Computed values

r2SCAN+rVV10 predicts that SnLa₂Te (C2/c) (remark: metallic, and in good metals electrons carry most of the heat) has a B/G of 1.81, a longitudinal elastic wave velocity (vl) of 3.81 km s⁻¹, a shear wave velocity of 2.15 km s⁻¹, a mean acoustic wave velocity of 2.39 km s⁻¹, a Debye temperature of 218 K and a minimum lattice thermal conductivity of 0.42 W/mK. DFT-r2SCAN predicts that Zn₂PtCa (Cmcm) (remark: metallic, and in good metals electrons carry most of the heat) has a B/G of 2.55, a longitudinal elastic wave velocity (vl) of 3.31 km s⁻¹, a shear wave velocity of 1.68 km s⁻¹, a mean acoustic wave velocity of 1.88 km s⁻¹, a Debye temperature of 210 K and a minimum lattice thermal conductivity of 0.52 W/mK.